* ordered Mo₀.₂₅W₀.₇₅Se₂, nanosheet: HSE06@PBE calculated band gap 2.07 eV